First-principles data

[PET-MAD-S 1.6 (machine-learned potential)] W₂S₂TeSe (Imm2): bulk modulus = 65 GPa
[optB88-vdW] Zr₂TiCo₃Cu₆ (Fmmm): density of states within about 0.4 eV of the Fermi level = 0.394 states/eV per atom
[r2SCAN] Cd₄ZnSTeSe₃ (C2), uniaxial strain ε = +0.8% along [010]: energy relative to the unstrained cell = 0.156 meV/atom, uniaxial stress, positive in tension = 0.268 GPa
[PBEsol] MoWCo₃ (Cc): volume = 12.1 Å³/atom
[PBEsol] KNa₂AsO₄ (I4̄2m): calculated band gap = 3.54 eV
[PBEsol] Ti₂TaNbO₈ (Pnc2), at a pressure of 12 GPa (remark: doubtful): volume = 10.4 Å³/atom
[r2SCAN] CsTlRuBr₆ (I4̄m2): net magnetic moment = 0.22 μB/atom
[PET-OMat-S (machine-learned potential)] V6Ru7 (R-3m), +1.5% uniaxial strain along [0001], other dimensions held: energy relative to the unstrained cell = 3.238 meV/atom, uniaxial stress, positive in tension = 5.055 GPa